the Hf-Mn-Al compound HfMn8Al3 (#156) was studied in r2SCAN meta-GGA, where its atomic volume equals 14 Å^3/atom.

the Sr-Cu-Al compound Sr2Cu9Al (#65) was studied in r2SCAN meta-GGA, where its real part ε_1 of the complex permittivity for 633 nm light equals -11 and its imaginary part of the relative permittivity at 633 nm equals 8.6.

Within r2SCAN+rVV10, C16H12N4S2 (P-1) is found to have a ΔE_f of 0.0 eV atom⁻¹.

magnesium mercury telluride (MgHg2Te3) (#9) was studied in r2SCAN+rVV10 shifted to the HSE06 gap, where its n(589 nm) at 12° from the a axis equals 3.39, its index of refraction along b at a wavelength of 589 nm equals 3.41 and its 589 nm refractive index for polarization 31° off the c-axis equals 3.50.

the V-W-Cr compound V4W4Cr (#139) was studied in r2SCAN meta-GGA, where its ΔE_f equals 0.0 eV atom⁻¹.

In3O2F5 (#62) was studied in r2SCAN meta-GGA, where its F 2p electron count per atom (filled states) equals 5.5 and its VBM-referenced center of mass of the occupied F 2p partial DOS equals -3.57 eV.

Within r2SCAN meta-GGA, La4Ag (I4/mmm) (remark: metallic, and in good metals electrons carry most of the heat) is found to have a B/G of 1.65, a P-wave velocity V_P of 3.07 km s⁻¹, a v_t of 1.78 km s⁻¹, an average speed of sound of 1.97 km s⁻¹, a characteristic Debye temperature Θ of 180 K and a minimal lattice thermal conductivity (k_min) of 0.35 W m-1 K-1.

the La-Pd-Zn compound La2PdZn3 (#69) was studied in r2SCAN meta-GGA, where its reflectance at a wavelength of 450 nm equals 46 %, its reflectance at a wavelength of 550 nm equals 63 %, its reflectance at a wavelength of 633 nm equals 69 % and its reflectance at a wavelength of 650 nm equals 71 %.

Within r2SCAN meta-GGA, PuSi2 (I41/amd) is found to have a reflectance at a wavelength of 450 nm of 53 %, a reflectance at a wavelength of 550 nm of 55 %, a reflectance at a wavelength of 633 nm of 57 % and a reflectance at a wavelength of 650 nm of 57 %.

Within r2SCAN+U, FeGe(BO3)2 (#2) is found to have a separation of the two highest valence bands in the VBM spin channel of 1.20 eV.

Within r2SCAN meta-GGA, CaAu8Al2 (C2/m) is found to have a N(E_F) including spin-orbit coupling of 0.27 per eV per atom.

Sr2Pd3Zn4Al (P-4m2) was studied in r2SCAN meta-GGA, where its atomic volume equals 20 Å^3/atom.